Calculations on chalcopyrite magnesium silicon arsenide(110) surface (#122) (8.4 Å film) with HSE06@PBE yield a VBM depth below vacuum of 5.6 eV. Calculations on the (11-20) surface of LiGaSe2 (R3m) (4.1 Å film) with DFT-LDA yield a VBM depth below vacuum of 6.5 eV.